{"compound": "isolated system of one neutral germanium atom and one neutral cadmium atom", "system": "lowest unrestricted SCF solution located", "method": "scalar-relativistic LDA", "remark": "the basis may hold a barely bound electron too tightly; unlike r2SCAN's", "net number of unpaired electrons at 0.35 Å": 2}
{"compound": "gas-phase reaction P(vinyl)3 → P(vinyl)2 + vinyl", "method": "ωB97M(2)//PBE0-D3(BJ)", "remark": "not checked against measurements", "bond strength as the dissociation enthalpy at T = 298 K [kJ mol⁻¹]": 316.1}
{"compound": "H solute at the (11-22)[1-100] STGB in hcp Ru", "system": "segregant areal density 1.06 nm^-2", "method": "GGA-PBEsol", "remark": "the same calculation in r2SCAN missed its lab check", "E_seg at the most stable site (reference: most stable site in bulk Ru, negative = bound) [eV]": -0.13}
{"compound": "the reaction SiH4* → SiH3* + H* on Ni/Si-terminated NiSi(111) precovered with 2.6 Si per nm²", "system": "1.16 nm² cell", "method": "rev-vdW-DF2", "remark": "this method missed its lab check on clean surfaces' barriers", "forward activation barrier from the adsorbed reactant [eV]": 0.29, "Ea of the reverse step, with the products adsorbed apart as the reference [eV]": 1.03, "Ea,app (from the gas-phase reactant) [eV]": 0.06}
{"compound": "hexagonal close-packed lead", "method": "r²SCAN + Boltzmann transport", "remark": "the phonons aren't converged; the lattice has imaginary phonons at 295 K in one or more functionals; the mean free path is too short for Boltzmann transport to be reliable", "a-axis phonon-limited resistivity at 673 K [μΩ·cm]": 63.4, "ρph along the c axis at 673 K [μΩ·cm]": 56.9, "direction-averaged phonon-limited resistivity at 673 K [μΩ·cm]": 61.1}
{"compound": "zinc selenide", "space_group": "F-43m, cubic", "system": "Se vacancy at the intrinsic stacking fault on (111), q = 0", "method": "r²SCAN", "remark": "not checked against measurements", "segregation energy at the site closest to the fault plane (negative = bound) [eV]": -0.001, "ΔE_seg (most favorable site near the fault, negative = segregation favored) [eV]": -0.026}
{"compound": "alpha-quartz SiO2", "space_group": "P3221", "system": "N on O's site, charge 0, spin 1/2, about C1 symmetry, nucleus: O with 2 Si at 1.61 Å, 2.69 Å from the atom with the most spin, the higher in isotropic coupling's size of 2 such", "method": "HSE06", "Np↑ − Np↓ in the atom's PAW sphere [electrons]": 0.028}
{"compound": "Al(001)/P4mm-BaTiO3(001)/Al(001) junction in short circuit", "system": "16 cation planes thick, ending in TiO2 below and BaO above, fcc Al strained to fit the film, abrupt single-domain model, polarized away from the top interface", "method": "spin-polarized r²SCAN+rVV10 on geometries relaxed without spin", "remark": "the same calculation in HSE06 missed its lab check; an electrode reconstructed; carriers spilled into the film in r2SCAN+rVV10, so barriers and fields reflect a pinned band edge, not the interface", "Schottky barrier for electrons ΦBn (P away from the contact) [eV]": -0.40, "n-type Schottky barrier with polarisation pointing towards the interface [eV]": -0.13, "hole Schottky barrier height with polarization pointing away from the interface [eV]": 2.62, "hole Schottky barrier height with polarization pointing toward the interface [eV]": 2.34}